{"compound": "NH3 adsorbed on Al/Co-terminated CoAl(110) precovered with 3.3 I per nm²", "system": "0.91 nm² cell", "method": "rev-vdW-DF2", "minimum adsorbate–surface N–Co distance [Å]": 2.05, "d_max(N-H) within the adsorbate [Å]": 1.03}